Computed values

Compound & Symmetry & Functional & Average electron effective mass [m_0] \\
\hline
YTlSSe & R3m, rhombohedral & DFT-r2SCAN & 1.12 \\